Computed values

We ran r2SCAN+rVV10 on MgZnS₂ (P4̄m2, No. 115) and found that its lowest Γ-point optical vibrational wavenumber is 106 1/cm, its frequency of the highest optical mode at the Γ point (LO–TO splitting included) is 427 1/cm and its average frequency of the IR-active modes is 299 1/cm.
When Ti₂V₂O₇ (P1̄, No. 2) is calculated with r²SCAN, the lowest Γ-point optical vibrational wavenumber is 133 1/cm.